{"compound": "monoclinic Gd2CoIrB4", "space_group": "P21/m", "system": "temperature: 300", "method": "Boltzmann equation in r2SCAN+rVV10", "mean ratio of phonon line width to phonon frequency at 300 K (DFT-BTE, r2SCAN) [%]": 0.62, "wave-like tunneling fraction of the lattice thermal conductivity at 300 K from the Boltzmann transport equation with r2SCAN [%]": 0.55}
{"compound": "rhombohedral Ag2MgGeTe4", "space_group": "R-3m", "method": "Boltzmann equation in r2SCAN+rVV10", "mean ratio of phonon line width to phonon frequency at 300 K (DFT-BTE, r2SCAN) [%]": 8.21}
{"compound": "tetragonal Gd3Mg2AlSi2O12", "space_group": "I41/acd", "system": "temperature: 300", "method": "Boltzmann equation in r2SCAN", "mean ratio of phonon line width to phonon frequency at 300 K (DFT-BTE, r2SCAN) [%]": 1.29, "wave-like tunneling fraction of the lattice thermal conductivity at 300 K from the Boltzmann transport equation with r2SCAN [%]": 11.75}
{"compound": "MgMnTeO6", "space_group": "P42nm", "system": "temperature: 300", "method": "Boltzmann equation in r2SCAN", "mean ratio of phonon line width to phonon frequency at 300 K (DFT-BTE, r2SCAN) [%]": 0.76, "wave-like tunneling fraction of the lattice thermal conductivity at 300 K from the Boltzmann transport equation with r2SCAN [%]": 1.30}
{"compound": "orthorhombic Cs2TlCuSnTe4", "space_group": "P212121", "system": "temperature: 300", "method": "Boltzmann equation in r2SCAN", "mean ratio of phonon line width to phonon frequency at 300 K (DFT-BTE, r2SCAN) [%]": 9.78}
{"compound": "TiTaRu4AlSi", "space_group": "P4/mmm", "system": "temperature: 300", "method": "Boltzmann equation in r2SCAN", "mean ratio of phonon line width to phonon frequency at 300 K (DFT-BTE, r2SCAN) [%]": 0.40, "wave-like tunneling fraction of the lattice thermal conductivity at 300 K from the Boltzmann transport equation with r2SCAN [%]": 0.71}
{"compound": "Zn3InP3", "space_group": "P42/nmc", "system": "temperature: 300", "method": "Boltzmann equation in r2SCAN", "mean ratio of phonon line width to phonon frequency at 300 K (DFT-BTE, r2SCAN) [%]": 10.47}
{"compound": "orthorhombic IrPtP4", "space_group": "Pbca", "system": "temperature: 300", "method": "Boltzmann equation in r2SCAN", "mean ratio of phonon line width to phonon frequency at 300 K (DFT-BTE, r2SCAN) [%]": 0.24, "wave-like tunneling fraction of the lattice thermal conductivity at 300 K from the Boltzmann transport equation with r2SCAN [%]": 0.57}
{"compound": "triclinic Tl3InSe3", "space_group": "P-1", "system": "temperature: 300", "method": "Boltzmann equation in r2SCAN+rVV10", "mean ratio of phonon line width to phonon frequency at 300 K (DFT-BTE, r2SCAN) [%]": 10.40}
{"compound": "MnGe2O6", "space_group": "P42/mnm", "system": "temperature: 300, grain: 20", "method": "Boltzmann equation in r2SCAN", "mean ratio of phonon line width to phonon frequency at 300 K (DFT-BTE, r2SCAN) [%]": 0.82, "wave-like tunneling fraction of the lattice thermal conductivity at 300 K from the Boltzmann transport equation with r2SCAN [%]": 1.57}
{"compound": "Cs2PbSnBi2", "space_group": "P212121", "system": "temperature: 300", "method": "Boltzmann equation in r2SCAN", "mean ratio of phonon line width to phonon frequency at 300 K (DFT-BTE, r2SCAN) [%]": 8.50}
{"compound": "rutile MnF2", "space_group": "P42/mnm", "system": "temperature: 300", "method": "Boltzmann equation in r2SCAN", "mean ratio of phonon line width to phonon frequency at 300 K (DFT-BTE, r2SCAN) [%]": 3.59, "wave-like tunneling fraction of the lattice thermal conductivity at 300 K from the Boltzmann transport equation with r2SCAN [%]": 5.50}
{"compound": "triclinic K6NaGeVO8", "space_group": "P-1", "method": "Boltzmann equation in r2SCAN", "mean ratio of phonon line width to phonon frequency at 300 K (DFT-BTE, r2SCAN) [%]": 9.14}
{"compound": "cubic ThFe4Sb12", "space_group": "Im-3", "system": "temperature: 300", "method": "Boltzmann equation in r2SCAN", "mean ratio of phonon line width to phonon frequency at 300 K (DFT-BTE, r2SCAN) [%]": 1.10}
{"compound": "spinel Ag2MoO4", "system": "temperature: 300", "method": "Boltzmann equation in r2SCAN", "mean ratio of phonon line width to phonon frequency at 300 K (DFT-BTE, r2SCAN) [%]": 15.86}
{"compound": "Cs2Se2S", "space_group": "Pmc21", "method": "Boltzmann equation in r2SCAN", "mean ratio of phonon line width to phonon frequency at 300 K (DFT-BTE, r2SCAN) [%]": 14.70}
{"compound": "monoclinic BaSn5S6", "space_group": "P21", "system": "temperature: 300", "method": "Boltzmann equation in r2SCAN+rVV10", "mean ratio of phonon line width to phonon frequency at 300 K (DFT-BTE, r2SCAN) [%]": 12.05}
{"compound": "rhombohedral ordered Ga0.2Al0.8N", "space_group": "R3m", "system": "temperature: 300, grain: 20", "method": "Boltzmann equation in r2SCAN", "mean ratio of phonon line width to phonon frequency at 300 K (DFT-BTE, r2SCAN) [%]": 0.21, "wave-like tunneling fraction of the lattice thermal conductivity at 300 K from the Boltzmann transport equation with r2SCAN [%]": 0.36}
{"compound": "Mn2Mo3O8", "space_group": "P63mc", "system": "temperature: 300", "method": "Boltzmann equation in r2SCAN", "mean ratio of phonon line width to phonon frequency at 300 K (DFT-BTE, r2SCAN) [%]": 1.23, "wave-like tunneling fraction of the lattice thermal conductivity at 300 K from the Boltzmann transport equation with r2SCAN [%]": 3.00}
{"compound": "rhombohedral MgVS2", "space_group": "R-3m", "system": "temperature: 300, grain: 20", "method": "Boltzmann equation in r2SCAN+rVV10", "mean ratio of phonon line width to phonon frequency at 300 K (DFT-BTE, r2SCAN) [%]": 1.11, "wave-like tunneling fraction of the lattice thermal conductivity at 300 K from the Boltzmann transport equation with r2SCAN [%]": 1.67}
{"compound": "ZnGeAs2", "space_group": "P-4m2", "system": "temperature: 300", "method": "Boltzmann equation in r2SCAN", "mean ratio of phonon line width to phonon frequency at 300 K (DFT-BTE, r2SCAN) [%]": 0.73, "wave-like tunneling fraction of the lattice thermal conductivity at 300 K from the Boltzmann transport equation with r2SCAN [%]": 0.28}
{"compound": "orthorhombic Zn2CoO3", "space_group": "Imm2", "system": "temperature: 300", "method": "Boltzmann equation in r2SCAN", "mean ratio of phonon line width to phonon frequency at 300 K (DFT-BTE, r2SCAN) [%]": 0.60, "wave-like tunneling fraction of the lattice thermal conductivity at 300 K from the Boltzmann transport equation with r2SCAN [%]": 1.00}
{"compound": "monoclinic Tl3PbZrTe4I", "space_group": "C2/c", "method": "Boltzmann equation in r2SCAN+rVV10", "mean ratio of phonon line width to phonon frequency at 300 K (DFT-BTE, r2SCAN) [%]": 10.29}
{"compound": "orthorhombic K2CaSi4", "space_group": "Pmmn", "system": "temperature: 300", "method": "Boltzmann equation in r2SCAN", "mean ratio of phonon line width to phonon frequency at 300 K (DFT-BTE, r2SCAN) [%]": 14.72}